Calculated properties

ωB97X-D3(BJ) run on gaseous TaCl4⁻, triplet, anion of: tantalum tetrachloride (remark: a ground state's spin is unsure) finished: net Hirshfeld charge on the Ta atom = 0.31 e, charge on each chlorine atom by Hirshfeld partitioning = -0.33 e, Hirshfeld spin density on Ta = 1.58, Hirshfeld spin population ρ_spin of each Cl = 0.11